SnTa3CGe3 (Cm) by DFT-PBE → electronic density of states near the Fermi level (within about 0.2 eV) 0.384 states/eV per atom
AlB3N2Sb2 (Pmm2) by DFT-PBEsol → electronic density of states near the Fermi level (within about 0.2 eV) 0.104 states/eV per atom
HfTiVN3 (P3m1) by RPBE → electronic density of states near the Fermi level (within about 0.2 eV) 0.525 states/eV per atom
BaCaAu2Si2 (Pmm2) by DFT-PBE → electronic density of states near the Fermi level (within about 0.2 eV) 0.561 states/eV per atom